First-principles data

* CaF<sub>2</sub>HfO<sub>2</sub> in R3m, (11-20)-oriented surface, 3.7 Å film: PBE (remark: doubtful: it includes the strain energy of another functional's geometry) surface energy 0.39 J/m^2